Simulation summary

BEEF-vdW gives ZnBe2N2 [Immm] a formation enthalpy of -0.6 eV atom⁻¹. an optimally tuned hybrid predicts that magnesium nickel hydride [C2/c] has a calculated energy band gap of 2.5 eV. In experiments on Mg2NiH4 (C2/c), the band gap is 1.68 eV (low-temperature monoclinic, powder, resistivity and reflection).